Calculated properties

formula  symmetry  case  functional  remark  result
gaseous P(SiH3)3  -  name: tris(silyl)phosphine  binary-encounter-Bethe (BEB) theory on G0W0 levels//ωB97X-D3(BJ)  not checked against measurements  Maxwellian electron-impact ionization rate coefficient at T_e = 2 eV 5.5e-16 m³/s; Maxwellian electron-impact ionization rate coefficient at T_e = 3 eV 4.6e-15 m³/s; Maxwellian electron-impact ionization rate coefficient at T_e = 5 eV 3e-14 m³/s; Maxwellian electron-impact ionization rate coefficient at T_e = 10 eV 1.5e-13 m³/s
reactant complex of the gas-phase protolysis ScCp2Cl + CH3CH2OH → Sc(CH3CH2O)Cp2 + HCl  -  singlet state  PW6B95-D3(BJ)//ωB97X-D3(BJ)  not checked against measurements  enthalpy relative to the separated reactants at 298 K -83.2 kJ mol⁻¹
4H-silicon carbide  -  P–H complex (P_C–Hᵢ), quasi-cubic (k) C site, total magnetic moment 1 μB for q = +1 and 0 μB for q = 0, metastable configuration for q = +1  HSE  one charge is never the lowest (negative U)  total mass-weighted distortion ΔQ (+1/0) 0.96 amu^½ Å; largest single-atom relaxation between charge states +1 and 0 0.19 Å
isolated slab with 8 metal-atom layers built from bulk P21/c Hf₀.₅Zr₀.₅O₂ in the (110) orientation  -  hafnium and zirconium occupying alternate planes, 1 HCl added to each face of the 38 Å² cell  r2SCAN on r2SCAN+rVV10 geometries  not checked against measurements  surface formation energy (mean of both faces, relative to the crystal and free HCl at 0 K) 0.59 J m⁻²; E_rel w.r.t. monoclinic P21/c bulk and HCl(g) at 0 K 175.8 meV per cation; polymorph energy of the bulk from which the slab was cut, measured from the monoclinic (P21/c) bulk 0.3 meV per cation; ΔE per adsorbed HCl with respect to the clean film (negative when adsorption is favored) -2.353 eV
elementary step SiH₃CH₃* → CH₃* + SiH₃* over the Si termination of CoSi₂(111) covered by an additional 16.1 Si atoms per nm²  -  lateral cell area: 1.12 nm²  harmonic transition-state theory on rev-vdW-DF2  this method missed its lab check on clean surfaces' barriers  log10 k_f(200 °C) in s⁻¹ -4.5; log10 k_f(300 °C) in s⁻¹ -1.8; log10 k_f(400 °C) in s⁻¹ 0.1; log₁₀(k_−1/s⁻¹), reverse step, per site with θ = 1 for each reacting adsorbate, T = 300 °C -10.1; log10 of the fraction of gas-phase collisions with the surface that lead to reaction at 300 °C -14.4
otherwise passivated Si(001)-(2×1):H surface  -  reaction Sb(CH3)3(g) → Sb(CH3)2* + CH3* (dissociative adsorption) at the two atoms of one dimer (bare Si and bare Si), lateral cell size 2.36 nm²  r2SCAN+rVV10  its k-points omit Γ, so the gap may be too wide  highest occupied orbital energy E_HOMO of the unreacted slab (vacuum level at zero) -5.15 eV; energy of the slab's lowest unoccupied state relative to the vacuum level before reaction -3.98 eV
Ni₂Al₃  P3̄m1, #164  N at a vacancy of Ni near Ni on Al's site, replacing one 1a Al atom  r²SCAN  not checked against measurements  formation energy relative to that of off-center N on Al's site, at the 1a Al site -0.91 eV
diffusion of the O vacancy along the (110) twin boundary in monoclinic HfO2  -  charge +2  HSE  the same calculation in r2SCAN missed its lab check; no finite-size charge correction  activation energy for migration along [001] 0.83 eV; activation energy for in-plane migration normal to [001] 0.87 eV; migration barrier along the easiest direction, referenced to bulk -0.01 eV